We ran BEEF-vdW on crocoite (lead(II) chromate) and found that its orientation-averaged shear modulus G is 14.7 GPa, its tensile modulus (isotropic) is 37.2 GPa, its aggregate Poisson's ratio is 0.264, its C$_{11}$ is 75.7 GPa, its C$_{12}$ is 4.5 GPa and its C$_{13}$ is 18.3 GPa.